Calculated properties

compound & case & method & remark & result \\
\hline
cubic yttrium sesquioxide & substitutional Ir on the Y site, on the 8a site with 6 O neighbours at a mean 2.28 Å & hybrid DFT (HSE06) & - & distance from the Ir atom to its nearest neighbour, O (charge -1) 2.18 Å; displacement of the Ir atom from the lattice site (charge -1) 0.00 Å; distance from the Ir atom to its nearest neighbour, O (charge -2) 2.17 Å; displacement of the Ir atom from the lattice site (charge -2) 0.17 Å \\
W-doped InGaZnO$_{4}$ (R3m, 25% of Zn sites substituted, 3.1×10²¹ cm⁻³) & crystal with Ga and Zn in separate layers, periodic array of neutral dopants, at the undoped r2SCAN lattice, site symmetry m, no spin-orbit coupling & HSE06 on r2SCAN geometries & not checked against measurements; another form is close in energy, and other methods may prefer it; the valence band edge is ill-defined & shift on doping of the fourth-lowest level into which the valence band edge splits (majority spin) -0.388 eV; spectral weight of the fourth-lowest level into which the valence band edge splits (majority spin) 10 %; shift on doping of the fifth-lowest level into which the valence band edge splits (majority spin) -0.337 eV; spectral weight of the fifth-lowest level into which the valence band edge splits (majority spin) 10 % \\
clean TiN(100) surface & H2 adsorbed on a full inhibitor layer of aniline (bound by aniline → C6H6N* + ½ H2; 4.5 per nm²), 1.78 nm² cell, gas at 10 Pa & transition-state theory on rev-vdW-DF2//r2SCAN+rVV10 & r2SCAN+rVV10 missed its lab check on layers' densities and losses & log10 of the equilibrium fractional coverage by the intact molecule, ignoring reactions (250 °C) -8.6 \\
V_O–N complex near the a-SiO$_{2}$/a-InGaZnO$_{4}$ interface, model 2 & 1.2 Å into the amorphous InGaZnO4 from interface 1 & DFT (r2SCAN) & one site in one model; one charge is only metastable; the glass itself may hold the carrier; the same calculation in HSE06 missed its lab check & transition level above valence band of amorphous InGaZnO4 (0/-1) 2.01 eV \\